Calculated properties

Sc5Co4Ni intermetallic (#123) / r²SCAN / states at the Fermi level per eV per atom of its element (Sc 3d) 0.31 / states at the Fermi level per eV per atom of its element (Co 3d) 0.14 / states at the Fermi level per eV per atom of its element (Ni 3d) 0.27
Mg4CuAu2 intermetallic (#166) / r²SCAN / states at the Fermi level per eV per atom of its element (Cu 3d) 0.057 / states at the Fermi level per eV per atom of its element (Au 5d) 0.032